DFT results

formula & space group & theory & remark & energy of mixing from Ti3WCo2 and Nb3WCo2 in the P4/mmm structure [meV/atom] \\
\hline
Ti$_2$NbWCo$_2$ & I4/mmm & r2SCAN+rVV10 & doubtful: it includes the strain energy of another functional's geometry & 28.69 \\